Q: What does HSE06 give for the Ta-Mo compound TaMo3 (P4/nmm) (remark: doubtful: it includes the strain energy of another functional's geometry)?
A: The formation energy per atom is -0.16 eV/atom.

Task: estimate the PBEsol result for AgInS2O8 (C2/m).
Answer: formation energy per atom -1.33 eV/atom